Computed values

crystal, system, functional, remark, result
a free-standing (110) film of 3 cation layers cut from zinc blende (F-43m) AlN, "indexed on a 4.4 × 4.4 × 4.4 Å cell, bare", r2SCAN+rVV10, not checked against measurements, mean QTAIM charge of the cations in cation plane 1 from the surface (top and bottom averaged) 2.34 e; mean QTAIM charge of the cations in cation plane 2 from the surface (top and bottom averaged) 2.41 e
"t-ZrO₂ (110) slab in vacuum (P42/nmc, 6 cation layers)", "top and bottom surfaces each with 4 H₂O added per 26 Å², Miller indices of the 3.6 × 3.6 × 5.2 Å cell", r2SCAN+rVV10, not checked against measurements, mean QTAIM charge of the cations in cation plane 1 from the surface (top and bottom averaged) 2.72 e; mean QTAIM charge of the cations in cation plane 2 from the surface (top and bottom averaged) 2.68 e; mean QTAIM charge of the cations in cation plane 3 from the surface (top and bottom averaged) 2.69 e
a free-standing (001) film of 2 cation layers cut from tetragonal (P42/nmc) HfO2, "indexed on a 3.6 × 3.6 × 5.2 Å cell, in-plane lattice relaxed, with areas as cut, bare, held to its symmetry", r2SCAN+rVV10, not checked against measurements; keeps its phase only while its symmetry is held, mean QTAIM charge of the cations in cation plane 1 from the surface (top and bottom averaged) 2.58 e
unsupported (111) nanosheet comprising 5 cationic layers of orthorhombic Pca21-Hf₀.₅Zr₀.₅O₂, "polar along c, Hf and Zr ordered in alternate layers, positive face with 1 adsorbed H₂O minus 1 H⁺, negative face with 1 adsorbed H₂O plus 1 H⁺, all per 45 Å²", r2SCAN+rVV10, not checked against measurements, mean cation q_Bader (cation layer 1 from the +P face) 2.65 e; mean cation q_Bader (cation layer 2 from the +P face) 2.67 e; mean cation q_Bader (cation layer 3 from the +P face) 2.68 e; mean cation q_Bader (cation layer 4 from the +P face) 2.68 e; mean cation q_Bader (cation layer 5 from the +P face) 2.67 e
a free-standing (001) film of 6 cation layers cut from β (C2/m) Ga2O3, "indexed on a 12.2 × 3.0 × 5.8 Å cell, 2×1 cell, with 2 × (O replaced by 2 F) on each face per 37 Å² cell", r2SCAN+rVV10, not checked against measurements, mean QTAIM charge of the cations in cation plane 1 from the surface (top and bottom averaged) 2.01 e; mean QTAIM charge of the cations in cation plane 2 from the surface (top and bottom averaged) 1.95 e; mean QTAIM charge of the cations in cation plane 3 from the surface (top and bottom averaged) 1.95 e
"freestanding corundum-type Al₂O₃ (α phase, R3̄c) nanosheet with (101̄0) faces and a thickness of 9 cation layers", "indexed with a = 4.8 Å, b = 4.8 Å, c = 13.0 Å, no adsorbates", r2SCAN+rVV10, not checked against measurements, mean QTAIM charge of the cations in cation plane 1 from the surface (top and bottom averaged) 2.49 e; mean QTAIM charge of the cations in cation plane 2 from the surface (top and bottom averaged) 2.51 e; mean QTAIM charge of the cations in cation plane 3 from the surface (top and bottom averaged) 2.51 e; mean QTAIM charge of the cations in cation plane 4 from the surface (top and bottom averaged) 2.52 e; mean QTAIM charge of the cations in cation plane 5 from the surface (top and bottom averaged) 2.52 e
"anatase TiO₂ (001) (bulk I41/amd, free-standing slab, 6 cation layers)", "2×2 supercell, 3 H₂O adsorbed on each surface per 57 Å² cell", r2SCAN+rVV10, not checked against measurements, mean QTAIM charge of the cations in cation plane 1 from the surface (top and bottom averaged) 2.34 e; mean QTAIM charge of the cations in cation plane 2 from the surface (top and bottom averaged) 2.36 e; mean QTAIM charge of the cations in cation plane 3 from the surface (top and bottom averaged) 2.36 e